Calculations on cotunnite (PbCl2) [Pnma, orthorhombic] (+1.5% biaxial strain in the (001) plane) with r²SCAN yield a strain-induced change in total energy of 1.607 meV per atom and a mean in-plane stress (negative in compression) of 0.749 GPa. With GGA-PBE, we obtain for HfSn3O8 [Pmmm] (+4.5% biaxial strain in the (010) plane, other dimensions held) a strain-induced change in total energy of 70.01 meV per atom and a mean in-plane stress (negative in compression) of 17.22 GPa. Calculations on BaPbZr2O6 [Pmm2] (+3% biaxial strain in the (100) plane) with MACE-MPA-0 (machine-learned potential) yield a strain-induced change in total energy of 18.26 meV per atom and a mean in-plane stress (negative in compression) of 5.590 GPa. With PET-MAD-S 1.6 (machine-learned potential), we obtain for rhombohedral InGaO3 [R32, rhombohedral] (+1% biaxial strain in the (0001) plane) a strain-induced change in total energy of 2.773 meV per atom and a mean in-plane stress (negative in compression) of 3.942 GPa. Calculations on tetragonal ordered InP0.5As0.5 [P-4m2, tetragonal] (-2% uniaxial strain along [001]) with LDA yield a strain-induced change in total energy of 1.659 meV per atom and a stress along the uniaxial loading direction (positive for tension) of -1.004 GPa. Calculations on hexagonal SnWTe4 [P-6m2, hexagonal] (+1.5% biaxial strain in the (0001) plane) with rev-vdW-DF2 (remark: doubtful) yield a strain-induced change in total energy of 4.333 meV per atom. With GGA-PBEsol, we obtain for rhombohedral ordered GaAs0.8Sb0.2 [R3m, rhombohedral] (+2.4% uniaxial strain along [0001]) a strain-induced change in total energy of 4.909 meV per atom and a stress along the uniaxial loading direction (positive for tension) of 2.828 GPa. With PET-OMat-S (machine-learned potential), we obtain for monoclinic KFeSe2 [C2/c, monoclinic] (-1.5% biaxial strain in the (001) plane) (remark: not the ground state) a strain-induced change in total energy of 1.102 meV per atom and a mean in-plane stress (negative in compression) of -0.444 GPa.